Computed values

EV93 gives tetragonal GaPSe₄ in P-42c a computed band-gap energy of 1.9 eV. r2SCAN predicts that monoclinic ordered Ta₀.₅Nb₀.₅W in C2/m (constrained to the TaW₂Mo lattice) has a computed band-gap energy of 0.0 eV. HSE12s gives tetragonal CoIn₄ in I4/mmm a computed band-gap energy of 0.0 eV. vdW-DF-cx gives tetragonal Ni₃PtGe₂ in P4mm a computed band-gap energy of 0.0 eV. r²SCAN+SOC gives tetragonal BiSn₃In₂Au₄Sb₂ in I-42m a computed band-gap energy of 0.0 eV. r2SCAN predicts that tetragonal ZnIn₂Zr in I4/mmm has a computed band-gap energy of 0.0 eV. HSE06 gives cubic Al₂In₆O in Fm-3m (constrained to the Sc₆Al₂O lattice) a computed band-gap energy of 0.0 eV. HSE06 predicts that tetragonal ordered LiCl₀.₅I₀.₅ in I-42d has a computed band-gap energy of 5.5 eV. PBEsol gives CaCu3Si in I4mm a computed band-gap energy of 0.0 eV. WC gives trigonal SnPb₂S₂Te in P-3m1 (+2.4% strain along the [0001] axis, no transverse cell relaxation) a computed band-gap energy of 0.0 eV. N12-SX gives monoclinic ordered Hf₀.₂₅Zr₀.₂₅Ti₀.₅NiGe in Pm ([010], [001] shear strain component = +3.38%) (remark: doubtful: the k-mesh, or the interpolation on it, may be too coarse) a computed band-gap energy of 0.7 eV. rVV10 gives Cu2ZnSnS4 in P-42m a computed band-gap energy of 0.0 eV. HSE06 predicts that hexagonal WZrC in P-62m has a computed band-gap energy of 0.0 eV. HSE06 predicts that Ca2SeF2 in I4/mmm has a computed band-gap energy of 3.7 eV. evGW0@r²SCAN predicts that monoclinic Cs₂H₂S in C2/c has a computed band-gap energy of 4.9 eV. rSCAN gives orthorhombic Mg₃K₂GeP₄ in C222 a computed band-gap energy of 1.1 eV.